First-principles data

Task: estimate the r2SCAN meta-GGA result for the 12 O atoms (those within 4 Å of the defect) at an O vacancy holding one H (charge +1; as H on metal; the missing O was bonded to 2 In and 1 Ga; nearest metals Ga at 1.8 Å, In at 2.3 Å, In at 2.7 Å, Zn at 3.2 Å and In at 3.5 Å) in low-density a-InGaZnO4 model with ρ = 4.75 g·cm⁻³ (remark: not checked against measurements; a learned potential made the glass; without the cell's charged background, about 0.2 eV higher per unit of positive charge).
Answer: mean initial-state O 1s binding-energy shift (relative to the same atoms without the defect) 0.22 eV